Within PBE, the (11-20) facet of L11 PtPd in R-3m (7.0 Å film) is found to have an average nearest-neighbor distance of 2.673 Å, a distance between the top and bottom atomic planes of the slab of 5.507 Å and a minimum distance between any two atoms of 2.604 Å.

A neutral Se vacancy in a sheet of ordered GeS0.5Se0.5 (32-atom cell) was studied in r²SCAN (remark: doubtful), where its ionisation energy equals 4.6 eV.

Within PET-OMat-S+D3(BJ) (machine-learned potential), a neutral S-on-Mo antisite (next to 3 S and 3 Te) in ordered MoS1.5Te0.5 in P3m1 (24-atom cell, from the pure elements) is found to have a defect formation energy of 3.8 eV.

Within PET-OMat-S (machine-learned potential), a neutral Te-on-Se antisite in VSeTe in P-6m2 (24-atom cell, from the pure elements) (remark: doubtful: it includes the strain energy of another functional's geometry) is found to have a defect formation energy of 0.7 eV.

Within HSEsol, a neutral Mg vacancy (site 2 of 2) in ordered Mg0.75Zn0.25O in R-3m (32-atom cell) is found to have a theoretical largest energy gap near the Fermi level of 4.199 eV, a theoretical gap between the highest occupied and lowest unoccupied levels of 0.000 eV, a total spin moment ms of the cell of 1.992 μ_B and a maximum site-projected spin moment of 0.262 μ_B.

The (001) facet of Cu2MnSn in Cmcm (8.6 Å film) was studied in MACE-MPA-0 (machine-learned potential), where its surface energy γ equals 0.9 J m-2.

A neutral Ti-on-Au antisite in beta-Ti3Au (32-atom cell, Ti-rich) was studied in MACE-MPA-0 (machine-learned potential), where its defect formation energy equals 0.4 eV.

ordered Hf0.5Zr0.25Ti0.25O2 in P2/m was studied in MACE-MPA-0 (machine-learned potential), where its atomic volume equals 12 A^3/atom.

ordered CdAl0.5Ga1.5Se4 in C2 was studied in PBEsol, where its formation energy equals -0.6 eV/atom.

A substitutional Zr impurity at the Ti site (site 7 of 7) in ordered Hf0.125Ti0.875Si in Pm (1 in 14) was studied in r²SCAN, where its a-axis lattice constant equals 5.049 Å, its b-axis length equals 3.660 Å, its lattice constant c equals 13.20 Å, its ⟨d⟩ from the doped site to its 7 NNs equals 2.693 Å and its volumetric strain based on volume per atom equals 1.338 %.

Within PBEsol, Cr2GaC MAX phase in P63/mmc is found to have an a-axis lattice constant of 2.831 Å, a lattice constant c of 12.38 Å, a mass per unit volume of 7.179 g/cm³, an average nearest-neighbor distance of 2.112 Å and a minimum distance between any two atoms of 1.944 Å. In experiments on it, a = 2.898, c = 12.651 Å (Cr2AlC type) and the density is 6.81 g/cm³ (theoretical density from lattice parameters).

Mg4ZnCd2O7 in Cm was studied in r²SCAN+rVV10, where its directional harmonic mean hole mass ⟨1/mh*⟩⁻¹ equals 1.277 m₀ and its energy of mixing ΔE_mix (reference states: Mg4Zn3O7 and Mg4Cd3O7, both in space group C2/m) equals 19.57 meV atom⁻¹.

Within LDA, an isolated sheet of ordered GeSe0.5Te0.5 in P21/m (2 layers) is found to have a theoretical VBM–CBM gap of 0.9 eV.

Within r²SCAN, ordered Sn0.25Ge0.375Si0.375 in P3m1 is found to have an a-axis lattice constant of 4.101 Å and a lattice constant c of 13.53 Å.

The (010) facet of orthorhombic platinum silicide (9.0 Å film) was studied in LDA, where its DOS near EF (about ±0.4 eV) equals 0.362 states/eV per atom.

The (110) facet of MgPb4SnS6 in P2/m (7.2 Å film) was studied in PBE, where its ionisation energy equals 5.1 eV.

PtSeTe in P3m1 was studied in r²SCAN (remark: doubtful), where its DOS near EF (about ±0.4 eV) equals 0.293 states/eV per atom.

Within PBE, a neutral Ge-on-Si antisite (site 2 of 4) in Pt8Ge3Si5 in Pm (32-atom cell) is found to have a DOS near EF (about ±0.4 eV) of 0.279 states/eV per atom.

NaScPd2 in P4/mmm was studied in PET-OMAD-S (machine-learned potential), where its elastic constant C44 equals 29.69 GPa, its Poisson's ratio (Hill) equals 0.306, its polycrystalline longitudinal sound velocity equals 3.494 km/s, its S-wave velocity of the polycrystalline material equals 1.847 km/s and its Debye temperature derived from elastic moduli equals 233.1 K.

Within PBE+D3(BJ), Cs6Cu2SO in P-3m1 is found to have an atomic volume of 46 A^3/atom.

The (10-10) surface of TaAl in R-3m (5.9 Å film) was studied in PBE, where its E_vac − EF equals 4.1 eV.

PbSnSSe in P3m1 was studied in r²SCAN (remark: doubtful: the average over energy may be far from the value at the Fermi level itself, and can even change the other way), where its DOS near EF (about ±0.4 eV) equals 0.044 states/eV per atom.

ScSbTe3 in P2/m was studied in PBE+D3(BJ), where its incompressibility equals 34 GPa.

F on a lattice site in diamond (carbon) (1 in 32) was studied in RPBE (remark: doubtful: it includes the strain energy of another functional's geometry), where its substitution energy equals 6.9 eV.